DFT results

CHF3 adsorbate on the clean (110) face of rutile-structured TiO2, molecularly adsorbed at 0.87 per nm² by r2SCAN+rVV10 → adsorbate charge state from Bader charge analysis (net charge, electron gain negative) 0.00 e, ΔE_vac on adsorption -0.23 eV